Calculated properties

Sn ad-cluster of 6 atoms on Si(111) with full H termination, one H to each top Si atom, best structure from the search, no reaction with the substrate
functional: rev-vdW-DF2
remark: the same calculation in r2SCAN+rVV10 missed its lab check; includes a change of depth between the clusters; rests on an intact structure that is metastable against reacting with the surface
fragmentation energy, N → 4 + 2 atoms, both fragments adsorbed: 3.34 eV

Mo monomer at an A step (square microfacet) on Zr(0001)
functional: transition-state theory on RPBE with PBEsol's prefactor
remark: the same calculation in r2SCAN+rVV10 missed its lab check on barriers; the program warned about an electronic state; the slab's magnetism may be an artefact; the prefactor is assumed, and may be tenfold off
jump rate per path over the step edge to the lower terrace at 25 °C: 1.6e+11 s⁻¹

4H-SiC, Ge_Si–V_C pair, most stable configuration of each charge state
functional: DFT-HSE06
remark: not checked against measurements
formation energy change ΔE_form of the defect in charge state 0 for a -1.5% hydrostatic change in cell volume: 3 meV
formation energy change ΔE_form of the defect in charge state 0 for a +1.5% hydrostatic change in cell volume: -12 meV
strain-induced shift in formation energy under -2% in-plane biaxial strain on (001), charge state q = 0: -106 meV
strain-induced shift in formation energy under +2% in-plane biaxial strain on (001), charge state q = 0: -63 meV
change in defect formation energy at -1% strain under uniaxial stress along [100] for charge state 0, most favorable orientation: -127 meV
change in defect formation energy at +1% strain under uniaxial stress along [100] for charge state 0, most favorable orientation: -61 meV

reaction Cu(P(CH3)3)(acac)* → Cu(acac)* + P(CH3)3* on Al-terminated θ-CuAl2(001) precovered with 5.5 C2H5 per nm², 1.83 nm² cell, acac: acetylacetonate
functional: RPBE//rev-vdW-DF2
remark: the surface itself rearranges; an adsorbed state may be short-lived; it may split as it lands; the layer rearranges into a higher form than its reference, and a lower one may exist; a lower path, on which other bonds change too, may exist; the reactant is unbound in this method, so this means little
energy barrier for the surface reaction from the adsorbed initial state: 3.12 eV

Ga(CH3)3* on clean GaP(110), coverage 0.80 per nm², reacted: split into GaC2H6 (on P) and CH3 (on Ga), 1 Ga-C bond opened
functional: HSE06-D3//r2SCAN+rVV10
remark: the same calculation in r2SCAN+rVV10 missed its lab check; other products may be lower
reactive adsorption energy relative to the gas-phase molecule (negative = exothermic): -1.79 eV

amorphous In-Ga-Zn-O (In:Ga:Zn = 3:1:1), O atom (bonded to 2 In and 1 Ga; 3.08 Å from the defect) at an O vacancy with one H 2.9 Å away (charge -1; as H on metal; the missing O was bonded to 2 In, 1 Ga and 1 Zn; the metals nearest to the vacant site are Ga at 1.4 Å, In at 2.0 Å, In at 2.2 Å, Zn at 2.4 Å and Ga at 3.2 Å)
functional: DFT-r2SCAN
remark: not checked against measurements; a learned potential made the glass; the structure isn't a minimum in HSE06; it may ionize in a larger cell; metals trap two of the electrons, and in HSE06 such forms are almost never as stable as charge +1; without the cell's charged background, about 0.2 eV higher per unit of positive charge; with the core hole its sign may differ
initial-state contribution to the O 1s binding energy shift from the average over O atoms in the defect-free film: -0.07 eV
O 1s binding energy shift without final-state effects, relative to the same atom in the absence of the defect: 0.00 eV

layered hexagonal phase of ZnO with a calcium cation fraction of 8.33%, constrained to stay flat, epitaxially strained to the (0001) plane of the wurtzite phase at -2% biaxial strain, single Zn44Ca4O48 SQS
functional: DFT-r2SCAN
remark: not checked against measurements
lattice constant a: 3.216 Å
c: 5.399 Å

a Si dangling bond (backed by three O) near the interface of SiO2 on Si0.5Ge0.5(001) strained to Si, 3.6 Å into the amorphous SiO2 from interface 2, total charge 0, reaction: Si-H + NH3 → Si-NH2 + H2
functional: r2SCAN + harmonic transition-state theory
remark: one path at one site in one model; the reactants have a lower arrangement; only H's modes are counted; no tunnelling; not checked against measurements
KIE (kH/kD) of the forward reaction at 125 °C: 4.9
KIE (kH/kD) of the forward reaction at 400 °C: 2.7

corundum (Al2O3), Rh_Al, charge +1, spin 1/2, about C1 symmetry, nucleus: Al with 6 O at 1.83 to 2.01 Å, 2.84 Å from the atom with the most spin
functional: PBEsol on HSE06 geometries
remark: the isotropic part lacks core polarization
²⁷Al isotropic hyperfine coupling constant: 6.22 MHz
²⁷Al anisotropic hyperfine constant b (A∥ = a + 2b): 1.08 MHz

wurtzite GaN in P6_3mc, Cd_Ga, charge 0, spin 1/2, about Cs symmetry, nucleus: Ga with 4 N at 1.94 to 1.95 Å, 3.52 Å from the atom with the most spin
functional: DD-PBE0 on HSE06 geometries
remark: the isotropic part lacks core polarization
⁶⁹Ga isotropic hyperfine coupling: -15.7 MHz
⁶⁹Ga anisotropic hyperfine parameter b (A∥ = a + 2b): 0.41 MHz

H-transfer step from adsorbed RuO3(OH) to the Ru(10-11) surface, RuO3(OH)* → RuO4* + H*
functional: harmonic transition-state theory on RPBE//rev-vdW-DF2
remark: the barrier may be far too high, as the path may not begin at the reactant's lowest pose
log10(k_rev/s⁻¹) at 300 °C, per site at unit coverages: -1.0

Ta4N3 in I4/mmm, Si_N, rocksalt superstructure with ordered vacancies, minimum over the inequivalent sites
functional: RPBE on r2SCAN geometries
remark: not checked against measurements
Si impurity formation energy, referenced to bulk Si and N2: 4.73 eV

monolayer MoS2 on a polar monolayer of α-In2Se3-type Al2Se3, 2×2 on √3×√3 cells, rotated by 30°, the polar layer strained to fit, as the polar layer's dipole switches from away from MoS2 to toward it
functional: optB86b-vdW
remark: not checked against measurements; sensitive to the choice of valence shells
area-normalized energy change: 0.27 meV/Å^2

amorphous In-Ga-Zn-O (In:Ga:Zn = 5:1:3), H atom (neighbours Zn at 1.68 Å (which has 4 O), In at 1.94 Å (5 O); nearest O at 2.27 and 2.52 Å) at interstitial H (charge -1; as H on metal; nearest metals Zn at 1.7 Å, In at 1.9 Å, In at 2.7 Å, In at 3.3 Å and Ga at 3.3 Å)
functional: LAK on r2SCAN geometries
remark: such values missed their lab check, which had only other elements; a learned potential made the glass; usually not the lowest form at this charge; the sign means little, as η is near 1
NQCC C_Q for ²H: 0.038 MHz
quadrupolar asymmetry parameter ηQ: 0.94

SiCl4* on Si-terminated PtSi(011) (b < a < c) at a preadsorbed Pt coverage of 10.1 nm⁻², in-plane cell area 1.58 nm²
functional: rev-vdW-DF2
Bader charge on the adsorbate (net): 0.04 e
work-function difference between the surface with and without the adsorbate: -0.40 eV
highest harmonic vibrational frequency of the adsorbate: 600 cm⁻¹

amorphous SiO2 on amorphous InGaZnO4, Ga atom (bonded to 4 O at 1.86 to 2.02 Å and 1 F at 1.97 Å; bonded to the added F; 2.4 Å into the amorphous InGaZnO4 from the interface) at an O vacancy with added H and F (charge +2; 2.9 Å into the amorphous InGaZnO4 from the interface) in a stack
functional: DFT-HSE06
remark: one small model of the interface; includes a wider rearrangement of the stack
ground-state IAO charge of Ga: 1.12 e